DFT results

Q: What does MACE-MPA-0 (machine-learned potential) give for the (110) surface of IrO2 (Pa-3) (3.4 Å film)?
A: The surface energy per unit area is 1.48 J/m^2.

Q: What does PET-OMAD-S (machine-learned potential) give for the (010) surface of GeSi2N4 (P21/m) (5.9 Å film)?
A: The surface energy per unit area is 2.47 J/m^2.

Task: estimate the r2SCAN result for the (010) surface of Pd7Ga3 (C2/m) (8.2 Å film) (remark: doubtful: it includes the strain energy of another functional's geometry).
Answer: surface energy per unit area 1.57 J/m^2

Task: estimate the MACE-MPA-0 (machine-learned potential) result for the (110) surface of Pb3SeTe2 (I4/mmm) (6.3 Å film).
Answer: surface energy per unit area 0.09 J/m^2

Task: estimate the PBE result for the (100) surface of matlockite-type BaFCl (P4/nmm) (4.3 Å film) (remark: doubtful: it includes the strain energy of another functional's geometry).
Answer: surface energy per unit area 0.35 J/m^2

Q: What does PBEsol give for the (001) surface of RhSn (P213) (5.1 Å film)?
A: The surface energy per unit area is 1.18 J/m^2.

Task: estimate the PBEsol result for the (11-20) surface of GaAlNP (P3m1) (7.0 Å film).
Answer: surface energy per unit area 0.46 J/m^2

Q: What does PBEsol give for ordered NiGe0.5Si0.5(100) (P2_1) (4.6 Å thick film)?
A: The surface energy per unit area is 0.89 J/m^2.

Q: What does PBE+U give for the (0001) surface of AgCu3O2 (R-3m) (6.1 Å film) (remark: doubtful: it includes the strain energy of another functional's geometry)?
A: The surface energy per unit area is 0.22 J/m^2.

Q: What does PBEsol give for FePtPd2Ni2(100) (C2) (4.3 Å thick film)?
A: The surface energy per unit area is 1.80 J/m^2.

Task: estimate the PBEsol result for RuB2-type osmium diboride(100) (5.7 Å thick film).
Answer: surface energy per unit area 2.76 J/m^2

Task: estimate the MACE-MPA-0 (machine-learned potential) result for L12 TaCo3(111) (4.1 Å thick film).
Answer: surface energy per unit area 2.52 J/m^2

Task: estimate the PBEsol result for ordered CdS0.8Se0.2(11-20) (R3m) (6.2 Å thick film).
Answer: surface energy per unit area 0.43 J/m^2

Q: What does LAK give for the (11-20) surface of wurtzite AlN (P63mc) (9.3 Å film) (remark: doubtful: it includes the strain energy of another functional's geometry)?
A: The surface energy per unit area is 2.47 J/m^2.

Task: estimate the PBE result for the (110) face of indium(II) telluride (InTe) (Fm-3m) (6.7 Å thick film).
Answer: surface energy per unit area 0.31 J/m^2

Task: estimate the PBEsol result for orthorhombic bismuth fluoride(001) (7.6 Å thick film) (remark: doubtful: it includes the strain energy of another functional's geometry).
Answer: surface energy per unit area 0.41 J/m^2

Q: What does PW91 give for cubic tripotassium antimonide(110) (11.9 Å thick film) (remark: doubtful: it includes the strain energy of another functional's geometry)?
A: The surface energy per unit area is 0.22 J/m^2.

Q: What does PBEsol give for HfPdSi(010) (Pnma) (7.7 Å thick film)?
A: The surface energy per unit area is 2.55 J/m^2.

Task: estimate the PBEsol result for the (11-20) surface of BeMgO2 (P3m1) (6.1 Å film) (remark: doubtful: it includes the strain energy of another functional's geometry).
Answer: surface energy per unit area 1.23 J/m^2

Q: What does PBEsol give for the (110) face of zinc tin antimonide (ZnSnSb2) (I-42d) (6.7 Å thick film)?
A: The surface energy per unit area is 0.55 J/m^2.

Task: estimate the PBE result for GdPd2P2(100) (I4/mmm) (6.2 Å thick film).
Answer: surface energy per unit area 1.16 J/m^2

Task: estimate the PBE result for the (11-20) surface of Si2CGe (P3m1) (6.8 Å film) (remark: doubtful: it includes the strain energy of another functional's geometry).
Answer: surface energy per unit area 0.22 J/m^2

Task: estimate the PBE result for CdZnSeTe(11-20) (P3m1) (6.5 Å thick film).
Answer: surface energy per unit area 0.23 J/m^2

Task: estimate the PET-OMat-S (machine-learned potential) result for the (001) face of cuprostibite (dicopper antimonide) (6.2 Å thick film).
Answer: surface energy per unit area 0.56 J/m^2